Simulation summary

According to r²SCAN+rVV10, PbO-TeO2 glass (molar ratio 50:50) (remark: a learned potential made the glass) has a density of 7.00 g/cm³.
According to r2SCAN, amorphous Fe68W12Hf11P9 (remark: a learned potential made the glass) has a density of 10.271 g/cm³, a mean coordination of 12.54, a mean bond length of 2.676 Å and a formation energy of 0.017 eV/atom.
According to r²SCAN+rVV10, Al2O3-HfO2-Nb2O5 glass (molar ratio 28.5:54:17.5) (remark: a learned potential made the glass) has a density of 6.20 g/cm³.
At the r2SCAN level, glassy Cu57Y43 (remark: a learned potential made the glass) shows a density of 6.12 g/cm³.